First-principles data

| Compound | Symmetry | Case | Theory | Remark | Result |
|---|---|---|---|---|---|
| rhombohedral In4PAs3 | No. 160 | - | r²SCAN | doubtful: the gap is so narrow that the bands may be inverted | hole effective mass (harmonic mean over directions) 0.056 m₀ |
| ZnSiO3 | R32 | - | LDA | doubtful | hole effective mass (harmonic mean over directions) 1.251 m₀ |
| GaAl7N8 | P3m1 | -0.75% biaxial strain in the (0001) plane | GGA-PBE | - | hole effective mass (harmonic mean over directions) 0.771 m₀; strain-induced change in total energy 1.774 meV per atom; mean in-plane normal stress in the tension-positive convention -3.430 GPa |
| monoclinic bismuth disulfide | No. 12 | - | GGA-PBEsol | - | hole effective mass (harmonic mean over directions) 0.298 m₀ |